PBEsol predicts that LaScO3 [C2/c, No. 15] has a mean distance from La to its 4 nearest neighbours of 2.433 Å.

r2SCAN predicts that Bi2LuLa5O6 [Cm, No. 8] has a mean distance from La to its 4 nearest neighbours of 2.437 Å and a mean distance from Lu to its 4 nearest neighbours of 2.250 Å.